HSEsol gives GaSbS2 (space group P2/c, No. 13) a computed VBM–CBM gap of 0.0 eV.

HSE gives Bi3Sr6I2Br (space group C2/m, No. 12) a computed VBM–CBM gap of 1.4 eV.

LDA predicts that KPdO6Br (space group P312) has a computed VBM–CBM gap of 1.2 eV.

M06 gives CaSr2O3 (space group P-3m1, No. 164) (+1% biaxial strain parallel to (0001)) a computed VBM–CBM gap of 5.6 eV.